{"formula": "Sc16HfCo24Ir7 intermetallic", "sg": "C2/m", "xc": "r²SCAN", "formation energy from the elements [eV atom⁻¹]": -0.44}
{"formula": "Cs16IF15", "sg": "Fm-3m", "case": "(111) surface", "xc": "r²SCAN", "remark": "perhaps lowered by a distortion", "surface energy per unit area [J/m2]": 0.14}
{"formula": "Ag4TeS5", "sg": "I4/m", "xc": "r²SCAN+rVV10", "formation energy from the elements [eV atom⁻¹]": -0.06}
{"formula": "Co14Ni intermetallic", "sg": "P42/mnm", "case": "interstitial fluorine atom", "xc": "r²SCAN", "relaxation volume of one F interstitial [Å3]": 13.5, "difference in total cell magnetic moment (with minus without one interstitial F atom) [μ_B]": 0.78}
{"formula": "Ta5NbC6", "sg": "C2/m", "case": "dilute Sr solute", "xc": "r²SCAN", "solution energy of Sr [eV]": 2.96, "solution energy of Sr referenced to its chemical potential at saturation [eV]": 3.24, "ΔV per Sr atom [Å3]": 9.8}
{"formula": "tantalum niobium carbide (Ta2Nb3C4)", "sg": "C2/m", "case": "Ni in dilute solid solution", "xc": "r²SCAN", "solution energy of Ni [eV]": 1.80, "solution energy of Ni referenced to its chemical potential at saturation [eV]": 2.05, "ΔV per Ni atom [Å3]": 7.3}
{"formula": "copper platinum sulfide (CuPt2S4)", "sg": "P2/m", "case": "neutral copper vacancy, Cu-rich", "xc": "r²SCAN", "formation energy [eV]": 1.01}
{"formula": "AgInSiSe4", "sg": "I-4", "xc": "r²SCAN+rVV10", "bulk modulus [GPa]": 38}